| Crystal | Space group | Functional | Remark | Energy of formation [eV per atom] | observed |
|---|---|---|---|---|---|
| CuPtSb | F-43m | PBE | - | -0.22 | - |
| ordered Si0.5Ge0.5 | P-3m1 | PET-MAD-S 1.6 (machine-learned potential) | - | 0.01 | - |
| Ga3B3N4P2 | P3m1 | PBE+rVV10L | doubtful: it includes the strain energy of another functional's geometry | 0.18 | - |
| TiNbB4 | P6/mmm | LAK | - | -0.90 | - |
| CdNiO2 | P3m1 | LDA | - | -0.82 | - |
| Na3Cl2Br | P-6m2 | SevenNet-0 (machine-learned potential) | - | -1.77 | - |
| IrCoNiSi6 | P3m1 | SevenNet-0 (machine-learned potential) | - | -0.45 | - |
| Pd8In3Bi | P-6m2 | PBE | - | -0.40 | - |
| AgNiSn2 | P-3m1 | SevenNet-0 (machine-learned potential) | - | -0.13 | - |
| ordered Ga0.8Al0.2As | R3m | PET-MAD-S 1.6 (machine-learned potential) | - | -0.48 | - |
| SnSi5C3Ge3 | P3m1 | PBE | - | 0.40 | - |
| ScZrTaV | Pmm2 | PBEsol | - | 0.26 | - |
| α-ZrSi | Pnma | PBE | doubtful: it includes the strain energy of another functional's geometry | -0.92 | formation enthalpy -37 kcal/mol, or -0.802 eV/atom (FeB type, 298 K) |
| Fe2Pd3Ag3 | P4mm | PBEsol | doubtful: it includes the strain energy of another functional's geometry | 0.14 | - |
| PdFe | Pm-3m | PBEsol | not the ground state | 0.10 | - |
| ScYAlN3 | I4mm | SevenNet-0 (machine-learned potential) | - | -1.43 | - |